Computed values

Task: estimate the HSE06 result for interstitial C near the SiO$_2$/4H-SiC interfaces on both polar faces (model 3) (0.6 Å into the amorphous SiO2 from interface 2, the C face, (000-1), of 4H-SiC against SiO2, bonded to 1 C + 1 O at charge +2, bonded to 1 C + 1 H + 1 O + 1 Si at charge -2) (remark: one site in one model; a metastable level; includes a wider rearrangement of the stack; the defect moves or rebonds away from this site; a charge may be bound only by the small cell; this method missed its lab check; includes rebonding).
Answer: vertical transition level for charge -2 to -1 above the VBM of 4H-SiC 1.37 eV, E(q = -1, geometry of q = -2) − E(q = -1, relaxed geometry) 1.44 eV and 1D configuration coordinate offset ΔQ, charge states -1/-2 17.9 amu^½ Å